DFT results

[SCAN] LiSeAsS (Cm), +1% biaxial strain in the (100) plane: electron effective mass m* = 0.13 m_e
[GLLB-SC] MgCdS2 (P3m1): electron effective mass m* = 0.24 m_e
[LAK] ordered Sn₀.₅GeSi₁.₅N₄ (Cc): electron effective mass m* = 0.37 m_e
[HSE12] ordered Zr₀.₇₅Ti₀.₂₅Se₂ (P4̄3m) (remark: doubtful): electron effective mass m* = 0.86 m_e
[MS2] Cs₂HI (P4/mbm), +1% biaxial strain in the (001) plane: electron effective mass m* = 0.71 m_e
[r²SCAN+rVV10] KSbN2 (Fd-3m): electron effective mass m* = 0.16 m_e
[r²SCAN+D3(BJ)] alpha-N (Pa3̄) (remark: doubtful: the pseudopotential, basis or grid may have caused an error): electron effective mass m* = 1.72 m_e
[mBJ] Y₂SnGeO₇ (Cm): electron effective mass m* = 0.62 m_e